Within r2SCAN+rVV10, polar orthorhombic (Pca21) Hf0.5Zr0.5O2 with Ti on 6.25% of the cation sites ((111) film at -2% biaxial strain, one quasi-random Hf15Zr15Ti2O64 cell, uniform polarization reversal through the tetragonal structure) (remark: not checked against measurements) is found to have a ferroelectric switching barrier of 47.3 meV per formula unit, a ΔE between final and initial polarization states, E_final − E_initial, with dopants kept on their original sites of -0.4 meV per formula unit, a Ps = ΔP/2 along the c axis of 58.2 μC/cm2 and an OOP spontaneous polarization of 34.7 μC/cm2.
Within r2SCAN meta-GGA, polar orthorhombic Hf0.5Zr0.5O2 (space group Pca2_1) with 12.5% of the cations replaced by In and 12.5% by Nb (zero stress, single Hf12Zr12In4Nb4O64 SQS, homogeneous polarization switching via the tetragonal phase) (remark: not checked against measurements) is found to have a ferroelectric switching barrier of 46.9 meV per formula unit, a ΔE between final and initial polarization states, E_final − E_initial, with dopants kept on their original sites of -1.1 meV per formula unit and a Ps = ΔP/2 along the c axis of 50.2 μC/cm2.
Within DFT (PBEsol), wurtzite Ga0.75Sc0.25N with oxygen substituted on 6.25% of anion sites and a compensating cation-vacancy concentration of 2.08% of cation sites (stress-free, single Ga35Sc12N45O3 special quasirandom structure, lowest-barrier path found without constraints for polarization reversal in 48 formula units) (remark: not checked against measurements) is found to have a ferroelectric switching barrier of 86.9 meV per formula unit.
Within DFT-LDA, polar orthorhombic (Pca21) ZrO2 with Sr on 3.12% of the cation sites and compensating vacancies on 1.56% of the O sites (ε = -1% (biaxial), (001) film, Zr31SrO63 SQS supercell, uniform P reversal, spacer and polar layers trading places) (remark: not checked against measurements) is found to have a ferroelectric switching barrier of 44.1 meV per formula unit, a ΔE between final and initial polarization states, E_final − E_initial, with dopants kept on their original sites of 25.2 meV per formula unit and a Ps = ΔP/2 along the c axis of 53.7 μC/cm2.
Within DFT-LDA, Hf0.5Zr0.5O2 (polar orthorhombic, No. 29) doped with Ga on 6.25% of cation sites and F on 3.12% of anion sites (unstressed, one Hf15Zr15Ga2O62F2 SQS, uniform polarization inversion, SA-type oxygen displacement across the cation planes, Pbcm structure on the path) (remark: not checked against measurements) is found to have a ferroelectric switching barrier of 132.5 meV per formula unit, a ΔE between final and initial polarization states, E_final − E_initial, with dopants kept on their original sites of -0.6 meV per formula unit and a Ps = ΔP/2 along the c axis of 69.6 μC/cm2.
Within r2SCAN meta-GGA, wurtzite GaN with substitutional Ca on 12.5% of cations, charge-compensated by N vacancies on 4.17% of the N sublattice (fully relaxed, one Ga42Ca6N46 SQS, uniform switching through the layered hexagonal (P6_3/mmc) structure) (remark: not checked against measurements) is found to have a ferroelectric switching barrier of 341.7 meV per formula unit, a ΔE between final and initial polarization states, E_final − E_initial, with dopants kept on their original sites of -6.3 meV per formula unit and a Ps = ΔP/2 along the c axis of 113.0 μC/cm2.
ZrO2 (polar orthorhombic, No. 29) doped with Al on 6.25% of cation sites and F on 3.12% of anion sites (zero stress, single Zr30Al2O62F2 SQS cell, homogeneous polarization switching with polar and spacer layers interchanged) was studied in DFT (PBEsol) (remark: not checked against measurements), where its ferroelectric switching barrier equals 42.3 meV per formula unit, its ΔE between final and initial polarization states, E_final − E_initial, with dopants kept on their original sites equals 31.8 meV per formula unit and its Ps = ΔP/2 along the c axis equals 44.9 μC/cm2.
Within DFT-LDA, wurtzite AlN co-doped with Zn (25% of cation sites) and Ti (25% of cation sites) (stress-free, single Al24Zn12Ti12N48 special quasirandom structure, lowest-barrier path found without constraints for polarization reversal in 48 formula units) (remark: not checked against measurements; may be too low) is found to have a ferroelectric switching barrier of 74.4 meV per formula unit.
Within r2SCAN+rVV10, polar orthorhombic (Pca21) ZrO2 with Y on 6.25% of the cation sites and compensating vacancies on 1.56% of the O sites (ε = +1% (biaxial), (001) film, Zr30Y2O63 SQS supercell, uniform P reversal, spacer and polar layers trading places) (remark: not checked against measurements) is found to have a ferroelectric switching barrier of 28.6 meV per formula unit, a ΔE between final and initial polarization states, E_final − E_initial, with dopants kept on their original sites of 13.1 meV per formula unit and a Ps = ΔP/2 along the c axis of 44.4 μC/cm2.
polar orthorhombic (Pca21) HfO2 with Sm on 6.25% of the cation sites and compensating vacancies on 1.56% of the O sites (stress-free, one quasi-random Hf30Sm2O63 cell, uniform polarization reversal through the tetragonal structure) was studied in DFT (PBEsol) (remark: not checked against measurements; the tetragonal structure is distorted), where its ferroelectric switching barrier equals 66.0 meV per formula unit, its ΔE between final and initial polarization states, E_final − E_initial, with dopants kept on their original sites equals 25.4 meV per formula unit and its Ps = ΔP/2 along the c axis equals 49.1 μC/cm2.
hexagonal wurtzite GaN containing scandium on 41.7% of cation sites, arranged as whole columns along [0001] (no applied stress, Ga28Sc20N48 supercell, polarization reversed uniformly by way of the layered hexagonal phase) was studied in HSE06 on r2SCAN+rVV10 geometries (remark: not checked against measurements), where its ferroelectric switching barrier equals 155.6 meV per formula unit.
Within HSE06 on r2SCAN+rVV10 geometries, ZrO2:Sn (Pca2₁, Sn on 12.5% of cation sites) (zero stress, single Zr28Sn4O64 SQS cell, homogeneous polarization switching with polar and spacer layers interchanged) (remark: not checked against measurements; may be too low, as this method's own top may lie elsewhere; another path to the same state is lower) is found to have a ferroelectric switching barrier of 8.2 meV per formula unit.
Within r2SCAN meta-GGA, polar orthorhombic (Pca21) ZrO2 with Be on 3.12% of the cation sites and compensating vacancies on 1.56% of the O sites (unstressed, one Zr31BeO63 SQS, uniform polarization inversion, SA-type oxygen displacement across the cation planes, Pbcm structure on the path) (remark: not checked against measurements) is found to have a ferroelectric switching barrier of 150.4 meV per formula unit, a ΔE between final and initial polarization states, E_final − E_initial, with dopants kept on their original sites of 14.3 meV per formula unit and a Ps = ΔP/2 along the c axis of 71.8 μC/cm2.
wz-ZnO with a cation-site Sr concentration of 16.7% (fully relaxed, one Zn40Sr8O48 SQS, uniform switching through the layered hexagonal (P6_3/mmc) structure) was studied in r2SCAN meta-GGA (remark: not checked against measurements), where its ferroelectric switching barrier equals 136.2 meV per formula unit, its ΔE between final and initial polarization states, E_final − E_initial, with dopants kept on their original sites equals 6.0 meV per formula unit and its Ps = ΔP/2 along the c axis equals 75.5 μC/cm2.
Pca21-phase ZrO2 with germanium on 3.12% of its cation sites and charge-uncompensated vacancies on 3.12% of its O sites (unstressed, one Zr31GeO62 SQS, uniform polarization inversion, SA-type oxygen displacement across the cation planes, Pbcm structure on the path) was studied in r2SCAN+rVV10 (remark: not checked against measurements), where its ferroelectric switching barrier equals 120.2 meV per formula unit, its ΔE between final and initial polarization states, E_final − E_initial, with dopants kept on their original sites equals 22.7 meV per formula unit and its Ps = ΔP/2 along the c axis equals 68.4 μC/cm2.
Within r2SCAN+rVV10, polar orthorhombic ZrO2 (space group Pca2_1) with 3.12% of the cations replaced by Ca and 3.12% by Mo (zero stress, single Zr30CaMoO64 SQS cell, homogeneous polarization switching with polar and spacer layers interchanged) (remark: not checked against measurements) is found to have a ferroelectric switching barrier of 30.0 meV per formula unit, a ΔE between final and initial polarization states, E_final − E_initial, with dopants kept on their original sites of 0.1 meV per formula unit and a Ps = ΔP/2 along the c axis of 52.5 μC/cm2.
Within r2SCAN meta-GGA, wurtzite GaN with Mg on 4.17% of the cation sites and O on 4.17% of the anion sites (stress-free, one quasi-random Ga46Mg2N46O2 cell, uniform polarization reversal through the layered hexagonal structure) (remark: not checked against measurements) is found to have a ferroelectric switching barrier of 451.5 meV per formula unit and a ΔE between final and initial polarization states, E_final − E_initial, with dopants kept on their original sites of 0.4 meV per formula unit.
Within DFT (PBEsol), wz-AlN with Y on 8.33% of all cation sites, ordered into alternate cation layers along c (stress-free Al44Y4N48 supercell, lowest-barrier unconstrained polarization reversal pathway found in 48 f.u.) (remark: not checked against measurements) is found to have a ferroelectric switching barrier of 80.2 meV per formula unit.
wurtzite ZnO with Mg on 33.3% of the cation sites ((0001) film at -3% biaxial strain, one quasi-random Zn32Mg16O48 cell, lowest unconstrained path found for polarization reversal in 48 formula units) was studied in r2SCAN+rVV10 (remark: not checked against measurements), where its ferroelectric switching barrier equals 72.1 meV per formula unit.
Within r2SCAN meta-GGA, polar orthorhombic (Pca21) ZrO2 with Ca on 6.25% of the cation sites and compensating vacancies on 3.12% of the O sites (stress-free, single Zr30Ca2O62 special quasirandom structure, lowest-barrier path found without constraints for polarization reversal in 32 formula units) (remark: not checked against measurements; the polar phase is strongly distorted) is found to have a ferroelectric switching barrier of 19.6 meV per formula unit.
Within DFT-LDA, polar orthorhombic (Pca21) HfO2 with Sr on 3.12% of the cation sites and compensating vacancies on 1.56% of the O sites ((001) layer under equibiaxial strain of -1%, one Hf31SrO63 special quasi-random cell, domain-wall-free polarization reversal through the tetragonal phase) (remark: not checked against measurements; the tetragonal structure is distorted) is found to have a ferroelectric switching barrier of 69.0 meV per formula unit, a ΔE between final and initial polarization states, E_final − E_initial, with dopants kept on their original sites of 31.3 meV per formula unit and a Ps = ΔP/2 along the c axis of 54.3 μC/cm2.
Within DFT (PBEsol), wurtzite GaN with La on 4.17% of the cation sites (stress-free, one quasi-random Ga46La2N48 cell, uniform polarization reversal through the layered hexagonal structure) (remark: not checked against measurements) is found to have a ferroelectric switching barrier of 442.1 meV per formula unit, a ΔE between final and initial polarization states, E_final − E_initial, with dopants kept on their original sites of 0.0 meV per formula unit and a Ps = ΔP/2 along the c axis of 130.5 μC/cm2.
layered Al-doped Pca2₁ HfO2, Al on 6.25% of cation sites filling adjacent cation planes ⊥ b in turn, with compensating vacancies on 1.56% of O sites (stress-free conditions, Hf30Al2O63 computational cell, concerted polarization reversal of the whole cell via the tetragonal state) was studied in DFT-LDA (remark: not checked against measurements), where its ferroelectric switching barrier equals 33.1 meV per formula unit, its ΔE between final and initial polarization states, E_final − E_initial, with dopants kept on their original sites equals 11.0 meV per formula unit and its Ps = ΔP/2 along the c axis equals 49.2 μC/cm2.
wz-GaN with a cation-site Y concentration of 16.7% (fully relaxed, one Ga40Y8N48 SQS, uniform switching through the layered hexagonal (P6_3/mmc) structure) was studied in DFT-LDA (remark: not checked against measurements), where its ferroelectric switching barrier equals 344.4 meV per formula unit and its ΔE between final and initial polarization states, E_final − E_initial, with dopants kept on their original sites equals 2.8 meV per formula unit.
Within DFT (PBEsol), polar orthorhombic (Pca21) Hf0.5Zr0.5O2 with Sc on 6.25% of the cation sites and compensating vacancies on 1.56% of the O sites ((111) thin film, in-plane biaxial strain +2%, one Hf15Zr15Sc2O63 quasirandom supercell, homogeneous ferroelectric switching along the Pbcm path in which O²⁻ penetrates the cation planes) (remark: not checked against measurements) is found to have a ferroelectric switching barrier of 159.4 meV per formula unit, a ΔE between final and initial polarization states, E_final − E_initial, with dopants kept on their original sites of -3.8 meV per formula unit and a Ps = ΔP/2 along the c axis of 69.7 μC/cm2.
Within r2SCAN+rVV10, Hf0.5Zr0.5O2:Ge (Pca2₁, Ge on 6.25% of cation sites) ((001) epitaxial film, 0% biaxial strain, alloy modeled by one Hf15Zr15Ge2O64 SQS, polarization reversal of 32 formula units along the lowest path found without constraints) (remark: not checked against measurements) is found to have a ferroelectric switching barrier of 19.5 meV per formula unit.
Within r2SCAN meta-GGA, polar orthorhombic (Pca21) HfO2 with Sc on 6.25% of the cation sites and Ta on 6.25% of the cation sites (stress-free, one quasi-random Hf28Sc2Ta2O64 cell, uniform polarization reversal with the polar and spacer layers swapping roles) (remark: not checked against measurements) is found to have a ferroelectric switching barrier of 56.7 meV per formula unit, a ΔE between final and initial polarization states, E_final − E_initial, with dopants kept on their original sites of 1.1 meV per formula unit and a Ps = ΔP/2 along the c axis of 52.3 μC/cm2.
Within HSE06 on r2SCAN+rVV10 geometries, ZrO2:Ge (Pca2₁, Ge on 6.25% of cation sites) ((001) thin film, in-plane biaxial strain -3%, one Zr30Ge2O64 quasirandom supercell, homogeneous ferroelectric switching along the Pbcm path in which O²⁻ penetrates the cation planes) (remark: not checked against measurements) is found to have a ferroelectric switching barrier of 131.8 meV per formula unit.
polar orthorhombic (Pca21) Hf0.5Zr0.5O2 with Gd on 6.25% of the cation sites and compensating vacancies on 1.56% of the O sites (zero stress, single Hf15Zr15Gd2O63 SQS cell, homogeneous polarization switching with polar and spacer layers interchanged) was studied in r2SCAN+rVV10 (remark: not checked against measurements), where its ferroelectric switching barrier equals 48.8 meV per formula unit, its ΔE between final and initial polarization states, E_final − E_initial, with dopants kept on their original sites equals 18.8 meV per formula unit and its Ps = ΔP/2 along the c axis equals 48.4 μC/cm2.
Within r2SCAN+rVV10, HfO2, polar orthorhombic Pca21 structure, O sublattice 3.12% vacant with no charge compensation ((001) film at 0% biaxial strain, Hf32O62 cell, uniform polarization reversal through the tetragonal structure) (remark: not checked against measurements) is found to have a ferroelectric switching barrier of 82.9 meV per formula unit, a ΔE between final and initial polarization states, E_final − E_initial, with dopants kept on their original sites of 0.0 meV per formula unit and a Ps = ΔP/2 along the c axis of 55.2 μC/cm2.
wz-GaN with a cation-site Gd concentration of 41.7% (stress-free, single Ga28Gd20N48 special quasirandom structure, lowest-barrier path found without constraints for polarization reversal in 48 formula units) was studied in DFT-LDA (remark: not checked against measurements), where its ferroelectric switching barrier equals 47.2 meV per formula unit.
wz-AlN with a cation-site Gd concentration of 16.7% (uniform switching path through layered-hexagonal, (0001) film, ε_biax = +1%, one quasirandom Al40Gd8N48 cell) was studied in HSE06 on r2SCAN+rVV10 geometries (remark: not checked against measurements), where its ferroelectric switching barrier equals 365.3 meV per formula unit.